DFT results

| Formula | Space group | System | Theory | Donor level below the CBM (HSE06) [eV] | Distance of the deepest anion-vacancy transition level from the closest band edge in HSE06 [eV] |
|---|---|---|---|---|---|
| trigonal BaNbSbO6 | #149 | O vacancy (VO) | the study of a defect in HSE06 (with r2SCAN's lattice and size correction) | 1.58 | 1.58 |